We ran r2SCAN on orthorhombic Ca1 Ga6 Mg1 (#25) and found that its N_3d(E_F) of Ca in states/(eV·Ca atom) is 0.33, its N_4s(E_F) of Ga in states/(eV·Ga atom) is 0.073 and its N_4p(E_F) of Ga in states/(eV·Ga atom) is 0.24. When tetragonal In5 Pd4 Pt1 (#123) is calculated with r2SCAN, the Im ε_inter at ħω = 0.5 eV is 19, the Im ε_inter at ħω = 0.75 eV is 5.0, the Im ε_inter at ħω = 1 eV is 2.4, the Im ε_inter at ħω = 1.25 eV is 2.3, the Im ε_inter at ħω = 1.5 eV is 2.7 and the Im ε_inter at ħω = 2 eV is 6.7. When Ca3Au2Si4 (C2/m) is calculated with r2SCAN, the unscreened intraband plasma energy is 3.72 eV, the minimum unscreened plasma energy over polarizations is 2.08 eV, the energy of the lowest plasmon mode is 13.61 eV, the solar-weighted absorptance of an optically thick sample is 55 %, the daylight transmission at 10 nm thickness is 32 % and the hyperbolic bandwidth is 0.00 eV. When orthorhombic Fe6 Pt5 Rh1 (#71) is calculated with r2SCAN, the atomic volume is 13.8 A^3/atom. When GdYO2S (P3m1) is calculated with r2SCAN, the mean local plus induced spin moment per Gd atom is 7 μ_B. We ran r2SCAN on trigonal C1 Ga6 Nb10 (#162) and found that its unscreened intraband plasma energy is 2.97 eV, its minimum unscreened plasma energy over polarizations is 2.04 eV, its energy of the lowest plasmon mode is 19.47 eV, its solar-weighted absorptance of an optically thick sample is 44 %, its daylight transmission at 10 nm thickness is 19 % and its hyperbolic bandwidth is 0.00 eV. We ran r2SCAN+rVV10 on Cu2IBr4 (P1) and found that its computed E_CBM − E_VBM in the gapped spin channel is 1.41 eV. We ran r2SCAN on tetragonal Cr2 Pd9 Sb1 (#123) and found that its total magnetic moment per atom is 0.00 μ_B/atom. When SrNb2O6 (P21/c) is calculated with r2SCAN, the average Bader volume of Sr is 16.5 Å^3, the average Bader volume of Nb is 9.2 Å^3 and the average Bader volume of O is 14.1 Å^3. When monoclinic Ga1 Pd4 Pt3 (#12) is calculated with r2SCAN, the volume-normalised absorption cross-section of a small spherical particle in water over 400–700 nm is 15 μm²/μm³ and the volume-normalised absorption cross-section of a small spherical particle in water over 700–1350 nm is 3.2 μm²/μm³. We ran r2SCAN+U on orthorhombic Bi1 Fe2 O8 Os1 (#65) and found that its total magnetic moment per atom is 0.00 μ_B/atom. We ran r2SCAN on Ti6Sn2P (P-62m) and found that its atomic volume is 17.5 A^3/atom. When orthorhombic As2 Cd1 Cs2 Na1 (#72) is calculated with r2SCAN+rVV10, the μ_0M is 0.046 T and the degree of spin polarisation at the Fermi energy is -34 %. We ran r2SCAN on orthorhombic Cu1 H4 Na2 O4 (#33) and found that its shortest O–H distance is 0.96 Å, its shortest Cu–O distance is 1.94 Å and its shortest Na–O distance is 2.26 Å. We ran r2SCAN on Sr3Zn5 (C2/m) and found that its computed E_gap is 0.00 eV. When monoclinic F1 I5 Tl6 (#12) is calculated with r2SCAN+rVV10, the computed lowest direct bandgap including spin-orbit interaction is 1.65 eV. We ran r2SCAN on the 121Sb Mössbauer parameters of orthorhombic Ba4 Ga1 O8 Sb1 (#65) and found that its Sb isomer shift δ (vs. InSb) is 7.70 mm/s, its quadrupole coupling eQV_zz at the Sb site is 1.81 mm/s, its EFG V_zz (Sb) is -4.12 ×10²¹ V/m² and its EFG asymmetry parameter η at the Sb site is 0.04. We ran r2SCAN on TaFe4Co (F-43m) and found that its EFG V_zz (Ta) is 0.00 ×10²¹ V/m², its EFG V_zz (Fe) is -5.85 ×10²¹ V/m², its EFG asymmetry parameter η at the Fe site is 0.00 and its EFG V_zz (Co) is 0.00 ×10²¹ V/m². We ran r2SCAN on rhombohedral Al7 Ca3 Zn2 (#166) and found that its N_3d(E_F) of Ca in states/(eV·Ca atom) is 0.38, its N_3d(E_F) of Zn in states/(eV·Zn atom) is 0.011 and its N_3p(E_F) of Al in states/(eV·Al atom) is 0.30. We ran r2SCAN on BaAl(BO3)F2 (P-62c) and found that its EFG V_zz (Ba) is -2.56 ×10²¹ V/m², its EFG asymmetry parameter η at the Ba site is 0.00, its magnitude of the Ba quadrupole coupling constant is 14.6 MHz, its highest-frequency Ba NQR line is 7.31 MHz, its EFG V_zz (Al) is 1.54 ×10²¹ V/m² and its EFG asymmetry parameter η at the Al site is 0.00. When the 119Sn Mössbauer parameters of monoclinic Cu1 Pu1 S3 Sn1 (#11) is calculated with r2SCAN, the δ_IS (Sn, rel. to CaSnO3 or SnO2) is 3.65 mm/s, the tin quadrupole splitting Δ is 0.69 mm/s, the EFG V_zz (Sn) is -8.32 ×10²¹ V/m² and the EFG asymmetry parameter η at the Sn site is 0.07. When tetragonal Fe2 Nb1 Ni9 (#123) is calculated with r2SCAN, the EFG V_zz (Nb) is 0.89 ×10²¹ V/m², the EFG asymmetry parameter η at the Nb site is 0.00, the magnitude of the Nb quadrupole coupling constant is 6.92 MHz, the highest-frequency Nb NQR line is 1.15 MHz, the EFG V_zz (Fe) is -0.31 ×10²¹ V/m² and the EFG asymmetry parameter η at the Fe site is 0.00. When C12H10F3N3O (P-1) is calculated with r2SCAN+rVV10, the m_e* is 16.00 m₀. We ran r2SCAN on cubic C3 Cs2 O9 Pb2 (#199) and found that its EFG V_zz (Cs) is -5.43 ×10²¹ V/m², its EFG asymmetry parameter η at the Cs site is 0.00, its magnitude of the Cs quadrupole coupling constant is 0.450 MHz, its highest-frequency Cs NQR line is 0.096 MHz, its EFG V_zz (Pb) is 2.54 ×10²¹ V/m² and its EFG asymmetry parameter η at the Pb site is 0.00. When SrPd2AsH (Cmcm) is calculated with r2SCAN, the volume-normalised absorption cross-section of a small spherical particle in water over 400–700 nm is 18 μm²/μm³ and the volume-normalised absorption cross-section of a small spherical particle in water over 700–1350 nm is 12 μm²/μm³. We ran r2SCAN on orthorhombic Al2 Sn1 Y6 (#71) and found that its DOS(E_F) (with SOC) is 0.68 per eV per atom. When cubic Au1 Mn3 N1 (#221) is calculated with r2SCAN, the Re(ε) at 633 nm is 9.1 and the imaginary permittivity ε″ at 633 nm is 20. We ran r2SCAN on rhombohedral Ag1 Cu1 Ni2 Sc4 (#166) and found that its ρλ along the worst axis is 9.41 ×10⁻¹⁶ Ω m². When trigonal F6 Na1 Pb1 V1 (#163) is calculated with r2SCAN+U, the atomic volume is 15.2 A^3/atom. We ran r2SCAN on Ba2PdIn4Ga3 (P-4m2) and found that its D(E_F) is 0.52 per eV per atom. When tetragonal Cu1 O6 Rh1 Sr2 (#87) is calculated with r2SCAN, the spectral reflectance R(λ) at 450 nm is 14 %, the spectral reflectance R(λ) at 550 nm is 39 %, the spectral reflectance R(λ) at 633 nm is 45 % and the spectral reflectance R(λ) at 650 nm is 44 %. When orthorhombic As1 Cu1 Pt1 S2 (#36) is calculated with r2SCAN, the onset of interband transitions is 0.57 eV, the solar-weighted absorptance of an optically thick sample is 56 %, the daylight transmission at 10 nm thickness is 31 %, the hyperbolic bandwidth is 0.00 eV and the mean interband ε″ (800–2500 nm) is 12.